Computed values

DFT (PBEsol) predicts that K2H2MnOF5 (P21/m) (remark: not the ground state) has a largest spin moment on one atom of 3.323 μB.